Crystal & System & Functional & Smallest Fe–O(water) Wiberg bond index (WBI) & Fe–H₂O Wiberg bond order (highest value) \\
\hline
aqueous species Fe(H₂O)₆²⁺ & oct., mult. = 5 & ωB97M-V/SMD//B3LYP-D4 with no outer waters & 0.16 & 0.17 \\